DFT results

According to DFT-PBEsol, CaTiO3 perovskite, 2 Ca replaced by K and 2 Ti replaced by Ta, 8 formula units (one quasi-random cell, stress-free, space group Cc, pseudocubic axes a ≤ b ≤ c) (remark: not checked against measurements; the perovskite cell's tilts and polarity may come from its cation order) has a maximum deviation of the cell angles from 90° of 0.1 deg. At the ωB97M-V/SMD//B3LYP-D4 level, Si–H bond cleavage in the silicon cluster model Si(SiH3)2(OH)-H by NH2O⁻ in aqueous solution (3 further explicit waters, etchant at 1 mol/L, associative path) (remark: this method missed its lab check) shows a gas-phase electronic component of the free-energy barrier at 25 °C of 88.5 kJ mol⁻¹, an implicit solvation contribution to the free energy barrier at 25 °C of -23.6 kJ mol⁻¹, a ZPE contribution to ΔG‡ at 25 °C of -16.8 kJ mol⁻¹, a thermal contribution to the activation enthalpy (excluding zero-point energy) at 25 °C of -2.3 kJ mol⁻¹ and a −TΔS‡ at 25 °C of 8.1 kJ mol⁻¹. According to harmonic transition-state theory on RPBE//rev-vdW-DF2, the reaction Ni(EtCp)2* → Ni(cyclo[C(CHCH3)CHCHCHCH])(EtCp)* + H* on Ni/Si-terminated NiSi(010) (axes b < a < c) (remark: an adsorbate's ring lies on the surface, and has nearly left its metal; may include a sideways shift of the top layer, which this method favours) has a log10 of the reverse rate coefficient in s⁻¹ per surface site at 300 °C, for unit coverages of the reacting species of 5.4. At the DD-PBE0 on HSE06 geometries level, the aluminum-carbon pair (Al_{Hf}–C_{O}) in ordered Hf0.5Zr0.5O2 (Pc, No. 7) (polar orthorhombic phase, Hf and Zr in alternate (001) planes, charge 0, spin 1/2, on the O site with 2 Hf and 1 Zr at a mean 2.11 Å, about C1 symmetry, nucleus: C with 1 O at 1.47 Å, 1 Al at 1.93 Å and 1 Zr at 2.31 Å, part of the defect and with the most spin) shows an A_iso(¹³C) of 78.7 MHz, an axial component b of the carbon-13 hyperfine tensor (A∥ = a + 2b) of 67.1 MHz and a local spin population from Voronoi analysis of 0.746 electrons.